First-principles data

bixbyite In2O3, indium vacancy, charge -2, spin 1/2, on the In site with 6 O at a mean 2.19 Å, about C1 symmetry, nucleus: O with 3 In at 2.09 to 2.15 Å, 3.04 Å from the atom with the most spin; HSE06 (remark: this charge is never the stable one); principal ¹⁷O hyperfine value (smallest in size): -2.55 MHz; principal ¹⁷O hyperfine value (middle in size): -2.60 MHz; principal ¹⁷O hyperfine value (largest in size): -24.7 MHz; core-polarization part of the isotropic ¹⁷O hyperfine coupling: 6.28 MHz
Ru(CH2C(CH)CH2)(cymene) adsorbed on Ru(0001), cymene: p-cymene; rev-vdW-DF2; shortest bond from adsorbate Ru to surface Ru: 2.62 Å; shortest bond from adsorbate C to surface Ru: 2.07 Å; longest Ru-C bond length within the adsorbate: 2.31 Å; longest C-C bond length within the adsorbate: 1.54 Å; C-H bond length within the adsorbate: 1.15 Å
thermal atomic layer deposition of Mo3Si from MoCl5, followed by SiHCl3 and then H2, on the Si-terminated Mo3Si(110) surface, doses: 10 Pa for 2 s then 100 Pa for 10 s then 100 Pa for 10 s, with 5 s purges; a mean-field microkinetic model on RPBE//rev-vdW-DF2 (worse than guessing on published processes) (remark: this model missed its lab check; some by-products' volatility is assumed; no growth of Mo3Si; that may be false, as this functional puts deposition too far uphill); net Mo growth per cycle (100 °C): -0.054 atoms/nm²; net Si growth per cycle (100 °C): -0.018 atoms/nm²
reaction TiCp(NH)Cl* → TiCp(NH)* + Cl* on N/Ti-terminated TiN(100); optB88-vdW//rev-vdW-DF2 (remark: this method puts whole depositions too far uphill); reaction energy (each species adsorbed separately): 0.83 eV
clean Mo(110), H2 adsorbed on a full inhibitor layer of hexanethiol (bound by HexSH → C6H13* + S* + ½ H2; 2.6 per nm²), 1.54 nm² supercell, gas pressure 10 Pa; transition-state theory on r²SCAN+rVV10 (remark: this method missed its lab check on layers' densities and losses); log10 of the equilibrium fractional coverage by the intact molecule, ignoring reactions (250 °C): -7.4
methylated amorphous SiO2 (a model of SiOCH), with 2.8 Si-CH3 and 1.4 OH per nm², RuO4 adsorbed on a full inhibitor layer of (dimethylamino)trimethylsilane (bound by SiMe3(NMe2) + H* → SiC3H9* + C2H7N; 0.7 per nm²), 1.45 nm² cell; r²SCAN+rVV10 (remark: not checked against measurements; one patch of a glass that a learned potential made; the slab may have a lower form); molecular adsorption energy (negative if bound): -0.60 eV
a free-standing (010) film of 6 cation layers cut from polar orthorhombic (Pca21) Hf0.5Zr0.5O2, polar axis c, Hf and Zr in alternate planes, with 1 × (O added as a peroxide) on each face per 27 Å² cell; r²SCAN+rVV10 (remark: not checked against measurements); polar displacement in the film's middle as a share of the bulk's (along the bulk's direction): 86 %; polar displacement of the cations relative to the anions in the film's middle (in-plane magnitude): 0.248 Å; polar displacement of the cations relative to the anions in the film's middle (out-of-plane magnitude): 0.000 Å
head-to-tail 90° domain boundary parallel to (011) in orthorhombic HfO2 (space group Pca21), a twin that exchanges b and c, by the operation (a,c,b); HSE06 on r²SCAN+rVV10 geometries (remark: not checked against measurements); wall energy: 298.7 mJ/m²; barrier for the whole wall to move one step (with oxygen staying in its cation tetrahedron): 12.3 mJ/m²
TiCl3 adsorbed on Al-terminated Al3Ti(110); detailed balance with unit sticking on RPBE//rev-vdW-DF2 (remark: the same calculation in rev-vdW-DF2 missed its lab check on binding energies); log10 of the desorption rate constant in s⁻¹ (200 °C): 2.1; log10 of the desorption rate constant in s⁻¹ (300 °C): 4.7; log10 of the desorption rate constant in s⁻¹ (400 °C): 6.6
GaN, barium at the gallium position, q = -1, defect density 1×10²⁰ cm⁻³, without phonon-carrier scattering; HSE06 (partly with r²SCAN force constants) + T-matrix and Boltzmann transport (remark: the same calculation in r2SCAN missed its lab check on dopants that give free carriers; the defect's scattering is probably a little low; from a small supercell, whose images affect the defect strongly); mean phonon-defect scattering rate from the force-constant change alone (1 THz): 0.33 ns⁻¹; mean phonon-defect scattering rate from the force-constant change alone (1.5 THz): 2.1 ns⁻¹; mean phonon-defect scattering rate from the force-constant change alone (2 THz): 11 ns⁻¹; mean phonon-defect scattering rate from the force-constant change alone (3 THz): 240 ns⁻¹; mean phonon-defect scattering rate from the force-constant change alone (4 THz): 86 ns⁻¹; mean phonon-defect scattering rate from the force-constant change alone (6 THz): 53 ns⁻¹
a-In-Ga-O (cation ratio In:Ga = 2:1), O atom (bonded to 2 In and 1 Ga; 3.18 Å from the defect) at an O vacancy holding one H (charge +1; as H on metal; the missing O was bonded to 2 In and 1 Ga; nearest metals In at 2.0 Å, In at 2.1 Å, Ga at 2.8 Å, In at 3.1 Å and Ga at 3.2 Å); r²SCAN (remark: not checked against measurements; a learned potential made the glass; includes a lasting rearrangement of the glass; without the cell's charged background, about 0.2 eV higher per unit of positive charge; with the core hole its sign may differ); initial-state O 1s binding-energy shift (relative to its element's mean in the defect-free film): -0.58 eV; initial-state O 1s binding-energy shift (relative to the same atom without the defect): -0.07 eV
polar orthorhombic (Pca21) ZrO2 with V on 12.5% of the cation sites and compensating vacancies on 3.12% of the cation sites, stress-free, one quasi-random Zr27V4O64 cell, uniform polarization reversal with oxygen crossing the cation planes, through Pbcm; r²SCAN (remark: not checked against measurements); switching barrier: 152.3 meV per formula unit; energy of the reversed state relative to the start, with the dopants left in place: 8.5 meV per formula unit; spontaneous polarization (half the charge switched along c): 81.6 μC/cm²
low-density amorphous InGaZnO4 (5.24 g/cm³) with an O vacancy, averaged over O sites with 2 Ga + 2 Zn neighbours; r²SCAN (remark: a learned potential made the glass; not checked against measurements); energy relative to the average O site (charge +2): 0.37 eV
B on the Si site at the (112)[1-10] symmetric tilt grain boundary in C11b MoSi2, areal solute density 1/0.82 nm⁻²; GGA-PBEsol (remark: not checked against measurements); Rice-Wang change in the work of separation per solute atom (negative if embrittling) (solute at its most stable site on either fracture surface): 0.71 eV
gas-phase dissociative electron attachment e⁻ + VO(OMe)2 → V(OMe)2⁻ + O; CCSD(T)//ωB97X-D3(BJ) (remark: not checked against measurements; some of this molecule's thresholds have a large triples correction; spin-contaminated); thermochemical threshold energy at 0 K: 5.99 eV
W (Im-3m), free-standing wire, 1.04 nm across and running along [110],, 24-atom repeat unit, axial transport at 300 K, atomic-sphere projection; r²SCAN (remark: magnetic here, unlike the bulk, perhaps spuriously); share of the ballistic conductance (on the undercoordinated atoms): 85.0 %
4H-CSi, phosphorus at the silicon position next to a nitrogen interstitial defect, 4H polytype, charge +1, spin 1/2, on the quasi-cubic site of Si, about C1 symmetry, nucleus: Si with 4 C at 1.82 to 1.89 Å, 1.82 Å from the atom with the most spin; HSE06; net spin on the atom (in its Voronoi cell): 0.004 electrons; net s spin on the atom (in its PAW sphere): -0.004 electrons; net p spin on the atom (in its PAW sphere): -0.011 electrons; net d spin on the atom (in its PAW sphere): 0.010 electrons
the aqueous equilibrium [In(HO2)2(H2O)5]⁺ + HO2⁻ ⇌ [In(HO2)3(H2O)3] + 2 H2O, ligand, in any protonation state: peroxide; LC-ωPBE-D3(BJ)/SMD//B3LYP-D4 with no outer waters (remark: the same calculation in ωB97M-V/SMD missed its lab check; the method's mean absolute error on like measurements is 8.8 log units); log10 of the binding constant at 25 °C: 16.5
CTi (Fm-3m), hydrogen hopping between interstitial positions, quantum tunnelling not included; r²SCAN + harmonic transition-state theory (remark: not checked against measurements; most of the impurity would be trapped at vacancies, so a measured diffusivity would be lower); log10 of the diffusivity in m²/s (100 °C): -12.3; log10 of the diffusivity in m²/s (400 °C): -9.6; log10 of the diffusivity in m²/s (800 °C): -8.3; activation energy of diffusion (Arrhenius slope at 400 °C): 0.46 eV; log10 of the diffusion prefactor D0 in m²/s (400 °C): -6.2
amorphous 1:4:1 indium-gallium-zinc oxide, O atom (bonded to 1 In, 1 Ga and 1 Zn; 2.52 Å from the defect) at an O vacancy holding two H (charge 0; as two H on metals; the missing O was bonded to 3 Ga; nearest metals Ga at 1.8 Å, Ga at 2.0 Å, Ga at 2.4 Å, Ga at 2.8 Å and Zn at 3.2 Å); r²SCAN (remark: not checked against measurements; a learned potential made the glass; with the core hole its sign may differ); initial-state O 1s binding-energy shift (relative to its element's mean in the defect-free film): -0.56 eV; initial-state O 1s binding-energy shift (relative to the same atom without the defect): -0.25 eV
Si, boron interstitial defect, charge 0, spin 1/2, about Cs symmetry, nucleus: B with 4 Si at 1.98 to 2.14 Å, part of the defect and with the most spin; HSE06 (remark: this charge is never the stable one); quadrupole coupling eQVzz/h of ¹¹B: -1.26 MHz; field-gradient asymmetry η: 0.40; net spin on the atom (in its Voronoi cell): 0.361 electrons; net s spin on the atom (in its PAW sphere): 0.015 electrons; net p spin on the atom (in its PAW sphere): 0.176 electrons
PtSi (Pnma), Ni on Pt's site; GGA-PBEsol (remark: the crystal distorts easily, so it may depend on the cell); relaxation volume (192-site supercell): -5.4 Å³; distance from the defect atom to the nearest Si atom: 2.34 Å; Bader charge of the Ni defect atom: -0.26 e
dissociative electron capture by gaseous CF2 to give CF⁻ and atomic fluorine; CCSD(T)//ωB97X-D3(BJ) (remark: not checked against measurements); thermochemical threshold energy at 0 K: 4.86 eV
gas-phase DI channel e⁻ + ZrCl4(PH3) → 2e⁻ + ZrCl3(PH3)⁺ + Cl; r²SCAN-D4//ωB97X-D3(BJ) (remark: not checked against measurements); thermochemical threshold energy at 0 K: 11.14 eV